{"formula": "ZnCrAlS4", "sg": "Imma", "case": "neutral chromium-on-aluminum antisite defect (Cr_Al), supercell of 28 atoms", "xc": "DFT-r2SCAN", "total magnetic moment per cell [μB]": 15, "largest atomic spin magnetic moment [μB]": 2.889}
{"formula": "Pd8Al", "case": "(001) film, approx. thickness 8 Å, Si instead of the outermost Al", "xc": "DFT-r2SCAN", "electronic DOS in a window of about ±0.2 eV centered on the Fermi energy [states/eV per atom]": 1.137}
{"formula": "Sn5S8Se2", "sg": "P-3m1", "case": "As substituting for S (site 3 of 4), 1 in 24", "xc": "HSE06+D3(BJ)", "substitutional energy [eV]": 2.36}
{"formula": "Zn6S2Se3Te", "sg": "Cm", "case": "neutral Zn vacancy (site 6 of 6), 36-atom cell", "xc": "DFT-HSE06", "remark": "doubtful: the k-mesh, or the interpolation on it, may be too coarse", "theoretical largest E_g near the Fermi energy [eV]": 2.294}
{"formula": "AuBi2F12", "sg": "P-1", "xc": "rVV10", "heat of formation [eV per atom]": -1.73}
{"formula": "Pd6SnBi2", "sg": "Cm", "case": "substitutional arsenic impurity at the tin site (As_Sn), substituted fraction x = 1/4", "xc": "PET-OMat-S (machine-learned potential)", "substitutional energy [eV]": 1.14}
{"formula": "NbMoSn2S8", "sg": "Pmm2", "case": "neutral niobium-on-tin antisite defect (Nb_Sn) (site 2 of 2), pure-element reservoirs, 24-atom supercell", "xc": "r2SCAN+rVV10", "E_f [eV]": -2.89}
{"formula": "In2MnMoO6", "sg": "R3", "xc": "rSCAN", "theoretical bandgap [eV]": 0.00}
{"formula": "MnPd14Ag", "sg": "P4/mmm", "case": "neutral vacant palladium site (Va_Pd) (site 1 of 5), supercell of 32 atoms", "xc": "MS-PBEl", "electronic DOS in a window of about ±0.4 eV centered on the Fermi energy [states/eV per atom]": 1.193, "spin polarisation near the Fermi level [%]": -5.76, "total magnetic moment per cell [μB]": 14.87, "largest atomic spin magnetic moment [μB]": 4.158}
{"formula": "Ca3Cu2Zn2P4", "sg": "P-3m1", "case": "substitutional germanium impurity at the phosphorus site (Ge_P) (3-fold site), substituted fraction x = 1/12", "xc": "DFT-r2SCAN", "remark": "doubtful", "total magnetic moment per cell [μB]": 0.241, "largest atomic spin magnetic moment [μB]": 0.024}
{"formula": "CmAs", "sg": "Fm-3m", "case": "(001) slab, thickness t = 11.6 Å", "xc": "optB86b-vdW+SOC", "net magnetic moment μ [μB per atom]": 3.29}
{"formula": "Sc3PtZn3Si2", "sg": "P-62m", "xc": "DFT-r2SCAN", "theoretical bandgap [eV]": 0.00}
{"formula": "Sr2MnO3F", "sg": "P4/nmm", "case": "(100) slab, thickness t = 3.8 Å", "xc": "HSE12s", "remark": "not the ground state", "IP [eV]": 5.27}
{"formula": "Ba2ScTiO6", "sg": "Fm-3m", "xc": "DFT-PBEsol", "electronic DOS in a window of about ±0.4 eV centered on the Fermi energy [states/eV per atom]": 0.651, "spin polarisation near the Fermi level [%]": -26.63, "largest atomic spin magnetic moment [μB]": 0.135}
{"formula": "β-MoSi2", "sg": "P6222", "case": "Ir substituting for Si, 1 in 18", "xc": "TASK", "theoretical energy gap between occupied and unoccupied states [eV]": 0.000}
{"formula": "Cu4MnTe4", "sg": "I-42m", "case": "(001) surface, 11.8 Å film", "xc": "BEEF-vdW", "net magnetic moment μ [μB per atom]": 0.36}